Ag2AlGaTe4 [Pc]
functional: PBEsol
mean density of states in a window of roughly ±0.4 eV centred on E_F: 0.135 states/eV per atom
mixing enthalpy with respect to Pmn21 AgAlTe2 and Pmn21 AgGaTe2: 0.072 meV/atom

Hf2SiAsTe2 [P-4m2], 2D sheet, 2-layer slab
functional: r2SCAN+D3(BJ)
avg. NN distance r_NN: 2.777 Å
out-of-plane distance between the outermost atoms: 16.86 Å
mean layer spacing: 10.01 Å

cobalt(II) selenide [R-3m], 2D sheet, number of layers: 1
functional: rVV10
E_f: -0.06 eV per atom

ZnSnGeO5 [C2/c]
functional: r²SCAN
length of lattice vector a: 7.640 Å
cell parameter along the b axis: 8.367 Å
c lattice constant: 7.481 Å
density: 5.367 g/cm3
avg. NN distance r_NN: 1.822 Å
conventional-cell β: 119.4 deg

CoMoP2 [P63/mmc]
functional: WC
remark: doubtful
mean density of states in a window of roughly ±0.2 eV centred on E_F: 0.474 states/eV per atom

PbSnS2 [P21/c], Al substituting for Pb, 1 in 8
functional: DSH
calculated largest E_g near the Fermi energy: 0.604 eV
calculated HOMO-LUMO energy gap ΔE_HL: 0.594 eV
net μ_spin per cell: 1 μ_B
maximum atom-resolved spin moment: 0.215 μ_B
experiment: undoped PbSnS2 (Pnma): optical gap = 1.05 eV

SnGeSi2O8 [P1]
functional: MACE-MPA-0+D3(BJ) (machine-learned potential)
arithmetic mean of the Voigt and Reuss shear moduli: 14.99 GPa
Young's modulus (Voigt–Reuss–Hill average): 33.97 GPa
highest Γ-point phonon frequency of the simulation cell: 1089 cm^-1
mixing enthalpy with respect to Cc GeSiO4 and Cc SnSiO4: 3.199 meV/atom
Poisson's ratio ν_H in the Hill approximation: 0.133
isotropic aggregate V_P: 3.278 km s⁻¹

Sc6Ag5AuAl6 [P3]
functional: HISS
volume: 18.6 Å3/atom

BaMgAu [P4/nmm], (101) surface, 11.9 Å film
functional: r²SCAN
electron work function: 3.31 eV

Mg4Pt2Ag5Pd [Cm]
functional: r²SCAN
E_f: -0.35 eV per atom

LaFBrI [R3m], tellurium replacing iodine, site fraction 1/7
functional: r2SCAN+D3(BJ)
net μ_spin per cell: 1 μ_B

TiMnFeAl [F-43m]
functional: PBEsol
remark: doubtful
reflectivity R(λ = 589 nm): 52.60 %
n(193 nm): 1.352

Cs2AgNbS4 [Fddd]
functional: BEEF-vdW
calculated bandgap: 2.35 eV

D019 MoCo3 [P63/mmc], Al substituting for Mo, 1 in 6
functional: r²SCAN
ΔE_sub: -0.59 eV

TiMo [Pmmn], (010) surface, 4.4 Å film
functional: HSE06
calculated bandgap: 0.00 eV

NaLiMnS2 [P1], neutral vacant lithium site, 30 atoms per supercell
functional: r²SCAN
remark: doubtful
net μ_spin per cell: 0.415 μ_B
maximum atom-resolved spin moment: 4.266 μ_B